Calculated properties

| compound | space group | system | functional | remark | result |
|---|---|---|---|---|---|
| wurtzite AlN | P63mc | Be on Al's site next to Ti on Al's site, charge -1, spin 1/2, about Cs symmetry, nucleus: Al with 4 N at 1.85 to 1.90 Å, 3.22 Å from the atom with the most spin, mean of 2 alike | PBEsol on HSE06 geometries | the sign means little, as η is near 1 | aluminum-27 nuclear quadrupole coupling eQV_zz/h -2.20 MHz |
| alpha-Al2O3 | - | C_O–C_O, charge 0, spin 1, about C1 symmetry, nucleus: Al with 3 O at 1.77 to 1.83 Å and 2 C at 1.94 to 1.98 Å, 1.94 Å from the atom with the most spin | DFT-HSE06 | - | aluminum-27 nuclear quadrupole coupling eQV_zz/h -10.5 MHz; η_Q 0.83; net unpaired spin inside the atomic Voronoi polyhedron 0.098 electrons; s contribution to the site's PAW-sphere spin magnetisation 0.001 electrons; site-projected net spin of p character (PAW sphere) 0.030 electrons; integrated d spin density inside the atomic PAW sphere 0.029 electrons |